Computed values

## rubidium lanthanum bismuth selenide Rb$_2$LaBiSe$_4$ [No. 10], neutral Rb-on-La antisite (RbLa), 32-atom supercell, referenced to the pure elements
r²SCAN+D3(BJ) results
defect formation enthalpy ΔH$_f$: 6.24 eV